Bi₃InO₆ [R3̄] / DD-PBE0 / theoretical width of the largest electronic gap close to E_F: 3.657 eV / theoretical HOMO-LUMO energy gap ΔE_HL: 3.657 eV
Ti₂NbCo₃ [Imma], (001) facet, 11.7 Å thin film / PBEsol / surface energy: 2.55 J m-2
HfPd3 [Pm-3m] / WC (remark: doubtful: the average over energy may be far from the value at the Fermi level itself, and can even change the other way) / density of states within about 0.4 eV of the Fermi energy: 0.609 states/eV per atom
PbO (lead(II) oxide) [P2₁2₁2₁], (010) facet, 8.2 Å thin film / HSE06 / conduction band minimum below the vacuum level: 1.89 eV